Computed values

With r²SCAN+D3(BJ), we obtain for B2NP (P3m1, no. 156) (at 3 GPa) a density of states within about 0.4 eV of the Fermi level of 0.229 states/eV per atom.

Calculations on cubic perovskite KNbO3 (under biaxial strain of +0.75% in the (001) plane) with GW (G0W0@PBEsol) yield a calculated band gap of 2.54 eV.

Calculations on Hf2Au (I4/mmm, no. 139) with PBEsol (remark: without LO-TO splitting) yield a highest zone-center phonon of 167 cm-1.

With MACE-MPA-0 (machine-learned potential), we obtain for ZnIn2GeO6 (P-6m2, no. 187) an elastic constant C44 of 56.67 GPa, a Poisson's ratio (Hill average) of 0.343, a longitudinal speed of sound in a polycrystal of 5.208 km/s, a transverse speed of sound in a polycrystal of 2.548 km/s and an elastic Debye temperature of 367.2 K.

Calculations on HfWTaC3 (P-3m1, no. 164) (at 15 GPa) with PBEsol yield a density of states within about 0.4 eV of the Fermi level of 0.313 states/eV per atom.

With PBE, we obtain for BaSnO2S (P4/mmm, no. 123) (at 10 GPa) a density of states at the Fermi level of 0.072 states/eV per atom.

With r2SCAN, we obtain for In6PAs2Sb3 (Cm, no. 8) a density of states within about 0.4 eV of the Fermi level of 0.396 states/eV per atom.

With PBEsol, we obtain for GeSi2N4 (Pm) (+3% biaxial strain in the (001) plane, other dimensions held) a mean distance to the nearest neighbour of 1.784 Å, a shortest distance from Ge to its first shell of neighbours of 1.833 Å and a longest distance from Ge to its first shell of neighbours of 1.870 Å.

Calculations on CuGaOSe (R3m) with r2SCAN yield a calculated band gap of 0.00 eV.

Calculations on ordered Ge0.25Si0.75 (Pmn21, no. 31) (under biaxial strain of +3% in the (010) plane) with PBE yield a lowest optical phonon at the zone centre (negative if imaginary) of 100.5 cm⁻¹.

With LDA, we obtain for a sheet of Ga2SeTe2 a density of states within about 0.2 eV of the Fermi level of 0.389 states/eV per atom.

With PBEsol, we obtain for a nanosheet of MoS2 (biaxial strain ε_∥ = +2.4%) a calculated smallest direct gap of 1.538 eV.

Calculations on Pb2SnTiO6 (Pmm2, no. 25) (under biaxial strain of +0.8% in the (001) plane) with PBE yield an electron effective mass of 0.79 m_e.

Calculations on PbMgSb4O12 (P-31m, no. 162) with PBEsol yield a density of 6.419 g/cm³, a mean distance to the nearest neighbour of 2.035 Å, a lattice constant a of 5.247 Å, a lattice constant c of 9.877 Å and a mean distance from the Mg site to its 6 nearest neighbours of 2.172 Å.

With PBEsol, we obtain for AgIn (P4/mmm, no. 123) (relaxed from Cmmm) a volume of 19.6 Å³/atom.

Calculations on KSrCO3F (P-6m2, no. 187) (ε = +4.5% along [0001], all other strain components zero) with PBEsol (remark: doubtful) yield a hole mass (harmonic mean over directions) of 1.790 m_e.